Calculated properties

crystal & space group & case & method & remark & result & experiment \\
\hline
ZrSn$_{3}$Se$_{8}$ & P2/m & - & r2SCAN meta-GGA & - & calculated bandgap energy 0.00 eV & - \\
ThTlInF$_{6}$ & P$\bar{6}$ & - & SevenNet-l3i5 (machine-learned potential) & - & highest Γ-point phonon frequency of the simulation cell 438.7 cm^-1 & - \\
Sr$_{2}$PtH$_{4}$ & I4/mmm & - & GGA-PBEsol & - & electron effective mass 0.38 m_0 & - \\
Zn$_{3}$PbTe$_{4}$ & P$\bar{4}$3m & - & SevenNet-l3i5+D3(BJ) (machine-learned potential) & - & highest Γ-point phonon frequency of the simulation cell 176.5 cm^-1; formation energy referenced to the F$\bar{4}$3m phases of ZnTe and PbTe 47.72 meV/atom & - \\
CdHg$_{2}$ZnTe$_{4}$ & I$\bar{4}$ & - & GGA-PBEsol & - & elastic stiffness coefficient c$_{44}$ 22.53 GPa; Poisson's ratio ν$_{H}$ in the Hill approximation 0.336; polycrystalline P-wave velocity 3.062 km s⁻¹; transverse wave speed c$_{T}$ in a polycrystalline solid 1.521 km s⁻¹; Debye temperature from elastic constants 159.1 K & - \\
AgCuF$_{6}$ & R$\bar{3}$ & +2.4% biaxial strain in the (11-20) plane, other dimensions held & r2SCAN meta-GGA & doubtful: two programs disagree under PBEsol & E$_{strain}$ 4.635 meV/atom & - \\
La$_{4}$Lu$_{2}$O$_{9}$ & P3m1 & - & GGA-PBEsol & - & V/N 14.8 Å^3/atom & - \\
CdZn$_{4}$Se$_{3}$Te$_{2}$ & R3m & - & r2SCAN meta-GGA & - & lowest Γ-point phonon frequency excluding acoustic modes (imaginary reported as negative) 25.73 cm^-1 & - \\
AgCu$_{2}$AsTe$_{4}$ & I$\bar{4}$2m & +0.8% biaxial strain in the (001) plane & r2SCAN meta-GGA & - & electronic density of states near the Fermi level (within about 0.2 eV) 0.203 states/eV per atom; E$_{strain}$ 0.564 meV/atom; direction-averaged in-plane stress σ$_{ip}$ (positive for tension) 0.431 GPa & - \\
AuAsSe & Cm & on the lattice of AuAsTe & HSE06+D3(BJ) & - & lowest Γ-point phonon frequency excluding acoustic modes (imaginary reported as negative) 62.69 cm^-1 & - \\
ordered Hg$_{0.6}$Cd$_{0.4}$Se & R3m & - & r2SCAN meta-GGA & - & V/N 29.3 Å^3/atom & - \\
Hf3N4 & C2/m & -1.5% biaxial strain in the (001) plane & DFT-LDA & - & E$_{strain}$ 7.937 meV/atom; direction-averaged in-plane stress σ$_{ip}$ (positive for tension) -6.862 GPa & - \\
BaCuSn3 & I4mm & - & MACE-MPA-0 (machine-learned potential) & - & elastic stiffness coefficient c$_{44}$ 21.23 GPa; Poisson's ratio ν$_{H}$ in the Hill approximation 0.344; polycrystalline P-wave velocity 3.215 km s⁻¹; transverse wave speed c$_{T}$ in a polycrystalline solid 1.569 km s⁻¹; Debye temperature from elastic constants 173.8 K & - \\
RuRhPtAl3 & Amm2 & +3% biaxial strain in the (001) plane, other dimensions held & HSE06 hybrid DFT & - & calculated bandgap energy 0.00 eV & - \\
MgScSi$_{2}$ & P4/mmm & - & GGA-PBEsol & - & formation energy from the elements -0.38 eV per atom & - \\
indium(I) selenide & P$\bar{3}$m1 & -1.5% biaxial strain in the (11-20) plane, other dimensions held & HSE06 hybrid DFT & - & calculated bandgap energy 0.00 eV & - \\
TaNbCN & Pmn2$_{1}$ & - & r2SCAN meta-GGA & - & electronic density of states near the Fermi level (within about 0.2 eV) 0.344 states/eV per atom & - \\
NbVFe & Imma & on the lattice of NbMnFe & r2SCAN meta-GGA & - & lowest Γ-point phonon frequency excluding acoustic modes (imaginary reported as negative) 132.3 cm^-1 & - \\
RuLiZn2 & P4/mmm & - & r2SCAN+SOC & - & V/N 13.2 Å^3/atom & - \\
Cu3Zn & P-6m2 & - & GGA-PBEsol & - & electronic density of states near the Fermi level (within about 0.2 eV) 0.303 states/eV per atom; average Fermi velocity 9.713 10⁵ m/s; directionally averaged bare plasma frequency 8.323 eV; intraband plasma frequency ω$_{p}$ (E ∥ ab) 8.126 eV; free-carrier plasma energy in the c direction 8.703 eV; product of resistivity and electron mean free path, averaged over directions 7.326 10⁻¹⁶ Ω m² & - \\
LiGeP$_{2}$ & I$\bar{4}$2d & - & GGA-PBEsol & - & lowest Γ-point phonon frequency excluding acoustic modes (imaginary reported as negative) 34.89 cm^-1 & - \\
27R-silicon carbide & R3m & +1.6% biaxial strain in the (0001) plane & HSE06 hybrid DFT & - & calculated bandgap energy 2.83 eV & unstrained SiC (hexagonal, c = 1.5117 nm, P63mc): band gap = 2.86 eV (300 K) \\
WRu$_{2}$Ir & Cmcm & - & TM & doubtful: it includes the strain energy of another functional's geometry & formation energy from the elements -0.23 eV per atom & - \\
AgCuGa2O4 & P-6m2 & at 1.5 GPa & MACE-MPA-0 (machine-learned potential) & - & V/N 11.9 Å^3/atom & - \\